r2SCAN run on InCuDy in P-62m finished: average net Bader charge per Dy atom = 1.48 e, average net Bader charge per Cu atom = -1.01 e, average net Bader charge per In atom = -0.48 e